DFT results

tetragonal LiBO$_2$, O$_{\mathrm{i}}$ center
functional: r2SCAN with HSE06 band edges
(2+/+) CTL above the VBM: 0.54 eV
(2+/+) CTL below the CBM: 8.67 eV
(+/0) CTL above the VBM: 1.79 eV
(+/0) CTL below the CBM: 7.42 eV
(0/2-) CTL above the VBM: 4.99 eV
(0/2-) CTL below the CBM: 4.22 eV

Ba$_2$LaTaO$_6$ in C2/m, Mg$_{\mathrm{La}}$ center, at the allowed chemical potentials that minimize its formation energy
functional: r2SCAN with HSE06 band edges
defect formation energy ΔH$_D$,q (q = +1, E$_F$ = E$_V$): 1.08 eV
defect formation energy ΔH$_D$,q (q = 0, E$_F$ = E$_V$): 1.77 eV
defect formation energy ΔH$_D$,q (q = -1, E$_F$ = E$_V$): 2.92 eV

NiAs-type CuSn(10-11) surface, a half-occupied layer of Cu termination above Sn
functional: DFT-r2SCAN
E$_{surf}$: 0.9 J m-2

CaAlO(BO3) in Ccc2, (130) surface, ending in O over O (out of 3 O), CaAl, AlO, O2B, 2 O (out of 3 O), O and CaB, from the bulk band edges
functional: DFT-r2SCAN
CBM depth below vacuum: 2.5 eV

Ca$_2$Sb$_2$S$_5$(100) surface in P2$_1$/c, S termination above Ca, from the bulk band edges
functional: r2SCAN+rVV10
ionization energy: 4.8 eV

BiSiSe$_3$ in R-3, Sb$_{\mathrm{Se}}$ center, at the allowed chemical potentials that minimize its formation energy
functional: r2SCAN+rVV10 with HSE06 band edges
remark: further charges may be stable
defect formation energy ΔH$_D$,q (q = +1, E$_F$ = E$_V$): 0.92 eV
defect formation energy ΔH$_D$,q (q = -1, E$_F$ = E$_V$): 1.01 eV

CuC$_5$N$_2$H$_5$I(110) surface in P-1, I termination above H, from the bulk band edges
functional: DFT-HSE06
CBM depth below vacuum: 4.1 eV

NdMgSn(101) surface in I4/mmm, Mg termination above Nd and, on the other side, Nd termination above Sn
functional: DFT-r2SCAN
mean E$_{surf}$: 1.26 J m-2
isotropic part of the mean tensile surface stress: 0.5 N/m